RuSi [Pm$\bar{3}$m], hydrostatic tensile loading
functional: GGA-PBEsol
remark: not checked against measurements; in r2SCAN an instability sets in before the peak
ideal hydrostatic tensile strength (first peak of the true stress): 42.1 GPa
engineering mean linear strain at the peak stress: 14 %